First-principles data

SrAg2Te2 in P-3m1 / HSE06 / effective mass of electrons 0.14 m0
Y2LiC3O9F in P-6m2, #187 / r²SCAN (remark: doubtful) / effective mass of electrons 1.82 m0
TaLaCa2O6 in C2/m, #12 / r²SCAN / effective mass of electrons 0.81 m0
Ca4CsAs3 in P4/mmm, #123 / r²SCAN / effective mass of electrons 0.46 m0
PtSr2Se in R-3m, #166 / GGA-PBEsol / effective mass of electrons 0.22 m0
Zn3PbSe4 in P-43m, #215 / r2SCAN+rVV10+SOC / effective mass of electrons 0.24 m0
Al2Mg2S3Te2 in P-3m1, #164 / rVV10 / effective mass of electrons 0.34 m0
TlInRuH6 in P312 / HSE06 / effective mass of electrons 0.52 m0